First-principles data

Ga3Sb2P in Imm2, #44, (010) facet, 6.2 Å slab / DFT (PBE) / ionization energy: 4.71 eV
CaWO4 in I41/a, #88 / HSE06@PBE / computed band gap: 5.85 eV
Fe2CoNi3 in C2, (100) surface, 4.1 Å film / PET-OMat-S (machine-learned potential) / surface energy: 2.03 J/m2
Li3Cl2I in I4/mmm, #139, (110) facet, 13.7 Å slab / WC / computed smallest direct gap: 4.872 eV